Computed values

According to r2SCAN+rVV10, Cl adsorbed at 15.9 nm⁻² on Ru(0001) bearing a 0.25 ML (2×2) adlayer of hcp-site O (1.01 nm² cell) (remark: a rebuilt layer, which a real surface needn't reach; from a provisional projection) has a mean ICOHP of the intact back bonds to O, Ru before the modification (lifted surface Ru bonded to 5 Cl of the added atoms) of -2.82 eV and a mean ICOHP of the intact back bonds to O, Ru after the modification (lifted surface Ru bonded to 5 Cl of the added atoms) of -2.80 eV.